W<sub>Hf</sub>–V<sub>O</sub> in monoclinic HfO<sub>2</sub> in P2<sub>1</sub>/c (charge -2, spin 1, on the O site with 3 Hf at a mean 2.08 Å, about C1 symmetry, nucleus: Hf with 7 O at 2.05 to 2.26 Å, 3.73 Å from the atom with the most spin) was studied in HSE (remark: the ground state is unsure), where its Voronoi atomic spin population ρ equals 0.010 electrons and its d-orbital spin population in the atom's PAW sphere equals 0.009 electrons. Be on Si's site next to P on C's site in 4H-SiC in P63mc (4H polytype, charge 0, spin 1/2, on the hexagonal site of Si and the quasi-cubic site of C, about C1 symmetry, nucleus: C with 1 Be at 1.81 Å and 3 Si at 1.85 to 1.86 Å, 2.95 Å from the atom with the most spin) was studied in r2SCAN on HSE06 geometries, where its Voronoi atomic spin population ρ equals 0.070 electrons. Within PBEsol on HSE06 geometries, Pt on Si's site next to S on Si's site in diamond cubic Si in Fd-3m (charge -1, spin 1/2, about Cs symmetry, nucleus: Pt with 4 Si at 2.35 to 2.79 Å and 1 S at 2.40 Å, part of the defect and with the most spin) (remark: this charge is never the stable one) is found to have a Voronoi atomic spin population ρ of 0.166 electrons. Within HSE, Bi<sub>Ge</sub>–P<sub>Ge</sub> in diamond-cubic Ge (at the measured lattice, charge +1, spin 1/2, about Cs symmetry, nucleus: Ge with 3 Ge at 2.43 Å and 1 Bi at 2.70 Å, 4.48 Å from the atom with the most spin) (remark: this charge is never the stable one) is found to have a Voronoi atomic spin population ρ of 0.069 electrons, a spin-up minus spin-down s occupation in the atom's PAW sphere of 0.002 electrons, a p contribution to the site's PAW-sphere spin magnetisation of 0.032 electrons and a d-orbital spin population in the atom's PAW sphere of 0.001 electrons. Within DD-PBE0 on HSE06 geometries, Al<sub>Zr</sub>–V<sub>O</sub> in HfO<sub>4</sub>Zr in Pc (polar orthorhombic phase, Hf and Zr in alternate (001) planes, charge 0, spin 1/2, on the O site with 2 Hf and 2 Zr at a mean 2.19 Å, about C1 symmetry, nucleus: Hf with 6 O at 2.03 to 2.25 Å, 3.44 Å from the atom with the most spin) is found to have a Voronoi atomic spin population ρ of 0.126 electrons. Within PBEsol on HSE06 geometries, Ca<sub>Ga</sub>–Cd<sub>Ga</sub> in wurtzite GaN (charge +1, spin 3/2, about C1 symmetry, nucleus: Cd with 4 N at 2.12 to 2.17 Å, part of the defect, 4.01 Å from the atom with the most spin) (remark: a state with opposed spins is lower; the ground state is unsure) is found to have a Voronoi atomic spin population ρ of 0.068 electrons. Ti on La's site in hexagonal La2O3 in P-3m1 (charge +2, spin 1/2, about Cs symmetry, nucleus: La with 7 O at 2.35 to 2.83 Å, 4.98 Å from the atom with the most spin, mean of 2 alike) was studied in DD-PBE0 on HSE06 geometries, where its Voronoi atomic spin population ρ equals 0.000 electrons.